At the r²SCAN level, the (100) surface of Ga3N2P (Imm2) (10.2 Å film) shows an ionization potential (IP) of 5.64 eV. According to PBEsol, a CdZn4SeTe4(100) slab (Imm2) (film thickness 8.6 Å) has an ionization potential (IP) of 5.32 eV. At the r²SCAN level, a Tl2MnSnCl6(11-20) slab (R-3) (film thickness 3.7 Å) (remark: not the ground state) shows an ionization potential (IP) of 5.58 eV. At the HSE06+D3 level, a 2D form of InSbSe (Pm) (4-layer) (remark: doubtful) shows an ionization potential (IP) of 4.15 eV. According to LDA, a Sr2CN2F2(11-20) slab (P-3m1) (film thickness 4.0 Å) has an ionization potential (IP) of 4.88 eV. According to SOGGA, a CsClF(110) slab (I4/mmm) (film thickness 12.0 Å) has an ionization potential (IP) of 5.90 eV. At the WC level, a CdZnS2(010) slab (Pna2_1) (film thickness 11.9 Å) shows an ionization potential (IP) of 6.13 eV. At the r²SCAN level, the (101) surface of Tl2SeBr6 (I4/m) (5.9 Å film) shows an ionization potential (IP) of 6.96 eV. According to HISS, the (110) surface of RbSb2 (C2/m) (4.0 Å film) (remark: doubtful: the k-mesh, or the interpolation on it, may be too coarse) has an ionization potential (IP) of 3.54 eV. According to HSE06, a MgAg2SiS4(100) slab (I-42m) (film thickness 5.5 Å) has an ionization potential (IP) of 6.50 eV. According to rVV10, a sheet of HfPt3S8 (C2/m) (2 layers) has an ionization potential (IP) of 6.11 eV. According to r2SCAN+rVV10, the (100) face of sodium chromate(VI) (I-42m) (film thickness 8.3 Å) has an ionization potential (IP) of 7.18 eV. According to HSE06+D3, a sheet of HgTeSe2 (C2/m) (1 layer) has an ionization potential (IP) of 5.92 eV. At the HSE06 level, a corundum-type diindium trioxide(0001) slab (film thickness 9.7 Å) shows an ionization potential (IP) of 7.08 eV. As measured, In2O3 (Ia-3) has an ionisation energy of 8.15 eV. According to r2SCAN+SOC, a BaSrSi(100) slab (Pnma) (film thickness 8.4 Å) has an ionization potential (IP) of 1.92 eV. According to HSE06, Ti at the Hf position (Ti_Hf) in a sheet of hafnium(IV) sulfide (25% Ti doping) has an ionization potential (IP) of 6.89 eV. According to r²SCAN, an AgHg2BSe4(100) slab (I-4) (film thickness 14.4 Å) has an ionization potential (IP) of 5.66 eV. According to HISS, a Ba4SbTe2Br(100) slab (I4/mmm) (film thickness 10.3 Å) has an ionization potential (IP) of 3.56 eV. At the HSE06 level, a K3BP2(110) slab (C2/c) (film thickness 12.3 Å) shows an ionization potential (IP) of 3.17 eV. According to r2SCAN+D3(BJ), a Rb4SSe(101) slab (P4/mmm) (film thickness 13.5 Å) has an ionization potential (IP) of 3.06 eV. At the optB88-vdW level, a Ba2HgAsSb(010) slab (P2_1/m) (film thickness 7.1 Å) shows an ionization potential (IP) of 3.61 eV. At the PBEsol level, a monazite-type strontium selenate(001) slab (film thickness 6.9 Å) shows an ionization potential (IP) of 7.55 eV. According to HSE12, a 2D form of WMoS2Se2 (Pmc2_1) (2-layer) has an ionization potential (IP) of 5.76 eV. At the r²SCAN level, the (100) surface of AgBiSTe (P4/nmm) (4.7 Å film) shows an ionization potential (IP) of 5.09 eV. At the HSE06 level, the (11-20) face of rubidium hexafluororuthenate(V) (R-3m) (film thickness 11.7 Å) shows an ionization potential (IP) of 9.69 eV. According to r2SCAN+rVV10, a 2D form of o-silicon diphosphide (Pnma) (2-layer) has an ionization potential (IP) of 5.83 eV. According to HISS+SOC, the (0001) surface of Sc2Te3 (R-3c) (13.2 Å film) has an ionization potential (IP) of 6.09 eV. According to r²SCAN, a (001) film of VSiO3 (about 10 Å thick (on the ordered crystal's own axes), with Se for the outermost O) has an ionization potential (IP) of 4.98 eV. At the r2SCAN+D3(BJ) level, a sheet of In2S2Se (R-3m) (2 layers) (remark: doubtful: the cells may differ in a second way, such as a distortion that only some of them made, so their differences needn't come from the stated change) shows an ionization potential (IP) of 6.77 eV. According to HISS, the (10-10) surface of BaMg2FeH8 (P-3m1) (3.9 Å film) has an ionization potential (IP) of 5.67 eV. At the PBEsol+D3(BJ) level, the (11-20) surface of CsPbBiCl6 (P312) (3.7 Å film) shows an ionization potential (IP) of 6.61 eV. At the r²SCAN level, a BeCd4SSe4(11-20) slab (R3m) (film thickness 8.2 Å) shows an ionization potential (IP) of 6.08 eV.